Computed values

Calculations on the (O_P + N_P) complex in zinc-blende indium phosphide in F-43m (charge state +1) with r²SCAN (remark: such values missed their lab check, which had only other elements; one k-point can split like atoms by about 0.3 eV) yield an In 3d XPS binding energy shift from the pristine host (initial-state approximation, one atom 1.6 Å away from the defect center) of 1.15 eV, an indium 3d initial-state chemical shift in binding energy, referenced to the perfect lattice and averaged over the 2 atoms in the lower-valued of 2 distinct sets lying 3.1 Å from the centre of the defect of 0.47 eV, an In 3d BE(defective) − BE(pristine), initial state only, 2-atom mean for the higher-valued of 2 kinds of site at 3.1 Å from the defect centre of 0.65 eV, an average change in phosphorus 2p binding energy from its perfect-crystal value for 2 atoms 3.3 Å from the defect center (initial-state approximation) of 0.30 eV, a P 2p XPS binding energy shift from the pristine host (initial-state approximation, one atom 3.6 Å away from the defect center) of 0.42 eV and an In 3d XPS binding energy shift from the pristine host (initial-state approximation, one atom 4.2 Å away from the defect center) of 0.68 eV.